Calculated properties

rock-salt YAs [Fm-3m], -4.5% biaxial strain in the (001) plane by PBE (remark: doubtful) -> intraband plasma frequency ω_p (E ∥ ab) 2.929 eV